First-principles data

With r2SCAN+rVV10, we obtain for CuCd2InS4 in I-4 a mass density of 4.82 g/cm^3, an E_hull (compound itself excluded from the hull) of 6 meV/atom and a cohesive energy of 3.41 eV per atom.

With r2SCAN+rVV10, we obtain for V2Ba3O8 in R-3m, no. 166 a mass density of 5.25 g/cm^3, an E_hull (compound itself excluded from the hull) of -151 meV/atom and a cohesive energy of 6.22 eV per atom. Measurements on it find a density of 5.14 g/cm³.

Calculations on AuInSe2 in I-42d with r2SCAN+rVV10 yield a mass density of 7.17 g/cm^3, an E_hull (compound itself excluded from the hull) of 107 meV/atom, a cohesive energy of 3.30 eV per atom and an electronic density of states at the Fermi level N(E_F) of 0.01 per eV per atom.

With r2SCAN+rVV10, we obtain for PbBeP2 in I-42d, no. 122 a mass density of 5.58 g/cm^3, an E_hull (compound itself excluded from the hull) of 210 meV/atom and a cohesive energy of 3.61 eV per atom.

With r²SCAN, we obtain for Au5Cr in Cmmm, no. 65 a mass density of 16.69 g/cm^3, an E_hull (compound itself excluded from the hull) of 10 meV/atom, a cohesive energy of 3.49 eV per atom and an electronic density of states at the Fermi level N(E_F) of 0.25 per eV per atom.

With r²SCAN, we obtain for Tl2WO4 in P-3m1 a mass density of 7.79 g/cm^3, an E_hull (compound itself excluded from the hull) of 10 meV/atom and a cohesive energy of 5.11 eV per atom. As measured, Tl2WO4 (hexagonal) has a density of 7.854 g/cm³.

Calculations on Ca24Co5InO36 in P-3 with r2SCAN+U yield a mass density of 3.98 g/cm^3 and an E_hull (compound itself excluded from the hull) of 48 meV/atom.

Calculations on Ti5AlPb2 in I4/mcm with r²SCAN yield a mass density of 7.57 g/cm^3, an E_hull (compound itself excluded from the hull) of -21 meV/atom, a cohesive energy of 4.32 eV per atom and an electronic density of states at the Fermi level N(E_F) of 0.80 per eV per atom.

With r2SCAN+rVV10, we obtain for Hf11N12 in P-1, no. 2 a mass density of 12.96 g/cm^3, an E_hull (compound itself excluded from the hull) of -1 meV/atom, a cohesive energy of 7.69 eV per atom and an electronic density of states at the Fermi level N(E_F) of 0.21 per eV per atom.

With r²SCAN, we obtain for AlNd2Ge6 in C2/m, no. 12 a mass density of 6.54 g/cm^3, an E_hull (compound itself excluded from the hull) of 21 meV/atom and an electronic density of states at the Fermi level N(E_F) of 0.24 per eV per atom.

With r²SCAN, we obtain for Sc4Ge3 in I-43d, no. 220 a mass density of 4.70 g/cm^3, an E_hull (compound itself excluded from the hull) of -4 meV/atom, a cohesive energy of 4.89 eV per atom and an electronic density of states at the Fermi level N(E_F) of 0.11 per eV per atom.

With r²SCAN, we obtain for Ga3Ru4Mn in Im-3m, no. 229 a mass density of 10.32 g/cm^3, an E_hull (compound itself excluded from the hull) of 6 meV/atom, a cohesive energy of 4.95 eV per atom and an electronic density of states at the Fermi level N(E_F) of 0.83 per eV per atom.

With r²SCAN, we obtain for Sn2Rh in Cmce, no. 64 a mass density of 9.17 g/cm^3, an E_hull (compound itself excluded from the hull) of -33 meV/atom, a cohesive energy of 4.35 eV per atom and an electronic density of states at the Fermi level N(E_F) of 0.30 per eV per atom. In the lab, Sn2Rh (CoGe2 type) shows a density of 9.39 g/cm³ (low-temperature form).

With r²SCAN, we obtain for scheelite-type KTcO4 in I41/a a mass density of 3.31 g/cm^3, an E_hull (compound itself excluded from the hull) of -158 meV/atom and a cohesive energy of 4.92 eV per atom.

With r²SCAN, we obtain for W2LaRbO8 in C2/m, no. 12 a mass density of 6.77 g/cm^3, an E_hull (compound itself excluded from the hull) of -27 meV/atom and a cohesive energy of 6.36 eV per atom.

With r2SCAN+U+rVV10, we obtain for monoclinic Mo3Gd2O12 a mass density of 5.74 g/cm^3 and an E_hull (compound itself excluded from the hull) of -29 meV/atom. Experiment gives Mo3Gd2O12 (phase not stated) a density of 4.6 g/cm³.

Calculations on Pt5Mg2Ge in Cmmm, no. 65 with r²SCAN yield a mass density of 15.12 g/cm^3, an E_hull (compound itself excluded from the hull) of 8 meV/atom, a cohesive energy of 5.20 eV per atom and an electronic density of states at the Fermi level N(E_F) of 0.16 per eV per atom.

Calculations on Cu3VO6 in Cmc21 with r2SCAN+U yield a mass density of 4.47 g/cm^3 and an E_hull (compound itself excluded from the hull) of 87 meV/atom.

Calculations on Cd24Zn7NiO32 in Cm with r²SCAN yield a mass density of 6.44 g/cm^3, an E_hull (compound itself excluded from the hull) of 72 meV/atom and a cohesive energy of 3.32 eV per atom.

Calculations on Cd5TeSe4 in R3m, no. 160 with r2SCAN+rVV10 yield a mass density of 5.65 g/cm^3, an E_hull (compound itself excluded from the hull) of 12 meV/atom and a cohesive energy of 2.67 eV per atom.

Calculations on CuIrCe in Imma, no. 74 with r²SCAN yield a mass density of 12.59 g/cm^3, an E_hull (compound itself excluded from the hull) of 32 meV/atom, a cohesive energy of 5.54 eV per atom and an electronic density of states at the Fermi level N(E_F) of 0.81 per eV per atom.

With r²SCAN, we obtain for W12Al7MnO48 in P1, no. 1 a mass density of 5.12 g/cm^3, an E_hull (compound itself excluded from the hull) of 19 meV/atom and a cohesive energy of 6.37 eV per atom.

With r²SCAN, we obtain for triclinic CaSi2O5 a mass density of 3.55 g/cm^3, an E_hull (compound itself excluded from the hull) of 62 meV/atom and a cohesive energy of 6.32 eV per atom.

With r²SCAN, we obtain for PrY7Pd40Sn8 in I4/mmm a mass density of 9.80 g/cm^3, an E_hull (compound itself excluded from the hull) of 24 meV/atom and an electronic density of states at the Fermi level N(E_F) of 0.16 per eV per atom.